DFT results

DFT (r2SCAN) gives Al₉Nb₂W [Fmmm] a ρ(300 K) of 51.0 μΩ-cm. DFT (PBEsol) predicts that Au₃Pt [Pmm2] has a ρ(300 K) of 4.5 μΩ-cm. DFT (r2SCAN) gives IrNiCu2 [P4mm] a ρ(300 K) of 18.5 μΩ-cm. DFT (r2SCAN) gives Zr₃Zn [P6₃/mmc] (keeping the MgZr₃ lattice) (remark: doubtful) a ρ(300 K) of 180.3 μΩ-cm. DFT (r2SCAN) predicts that WP₄ [C2/c] (remark: doubtful) has a ρ(300 K) of 39.3 μΩ-cm. DFT (PBEsol) gives MoTiCN [Pmm2] a ρ(300 K) of 39.2 μΩ-cm. DFT (r2SCAN) gives NiRh₂Mg₃ [Cmmm] a ρ(300 K) of 5.7 μΩ-cm. DFT (r2SCAN) gives ZnPdCa [Imma] a ρ(300 K) of 18.6 μΩ-cm. DFT (PBEsol) predicts that WNb₃Ta₄ [P4/mmm] has a ρ(300 K) of 15.0 μΩ-cm. DFT (PBEsol) predicts that Al₃AuLa [I4mm] has a ρ(300 K) of 14.3 μΩ-cm. DFT (r2SCAN) gives AuNiSb2 [P-3m1] a ρ(300 K) of 13.0 μΩ-cm. DFT (r2SCAN) predicts that ordered Mg₃In₀.₅Al₀.₅ [P4/mmm] has a ρ(300 K) of 6.3 μΩ-cm. DFT (r2SCAN) predicts that Ti₂SbS [R3m] has a ρ(300 K) of 30.4 μΩ-cm. DFT (r2SCAN) predicts that ordered Ta₀.₅Nb₀.₅W [P2/m] has a ρ(300 K) of 7.8 μΩ-cm. DFT (PBEsol) gives TaHfN [P3m1] a ρ(300 K) of 21.0 μΩ-cm. DFT (r2SCAN) predicts that V₂Ta₄C₃ [P3m1] (keeping the Ta₄Nb₂C₃ lattice) has a ρ(300 K) of 33.9 μΩ-cm.